DFT results

GGA-PBE gives CoPdPtNi2 (Pm, #6) (superlattice, 1/1 stacking) a magnetic moment of 0.7 Bohr magnetons per atom. HSE06@PBE predicts that a 2D sheet of SnSb2Te4 (double layer, interlayer rotation 180°, Te at the Sb top site) (remark: doubtful) has an EA of 4.1 eV. rSCAN gives GeSi2 (I41/amd) a volume per atom of 21 Å³/atom. r2SCAN meta-GGA gives CdHg2Zn3Se6 (Cm, #8) an average distance from Se to its 4 nearest neighbors of 2.567 Å. GGA-PBEsol gives L12 Fe3Pt a heat of formation of 0.0 eV/atom. SCAN gives Fe2NiPtB4 (Pm) (1 + 1 superlattice) (remark: doubtful: it includes the strain energy of another functional's geometry) a heat of formation of -0.2 eV/atom. GGA-PBE predicts that ordered Ta0.5Nb0.5N (Imm2, #44) (superlattice, 3/3 stacking) has a volume per atom of 11 Å³/atom. GW (G₀W₀@PBEsol) predicts that ordered AlAs0.5P0.5 (R3m, #160) (superlattice, 2/2 stacking) has a calculated E_gap of 2.0 eV. DFT-LDA gives a 2D sheet of GeBi2Te4 (180°-twisted bilayer, Te-on-Te stacking) (remark: doubtful: the gap is so narrow that the bands may be crossed or inverted) a calculated minimum direct band gap of 0.218 eV. PET-OMAD-S+D3(BJ) (machine-learned potential) gives La2Y2SbBi3 (Pmm2, #25) (superlattice, 2/2 stacking) a volume per atom of 31 Å³/atom. DFT-LDA gives MoWGe2Si2 (C2/m) (2 + 2 superlattice) a heat of formation of -0.3 eV/atom. PBE+D3(BJ) predicts that a 2D sheet of LaLuGeI2 (double layer, interlayer rotation 180°, I at the Ge top site) (remark: doubtful) has an ionisation energy of 4.3 eV.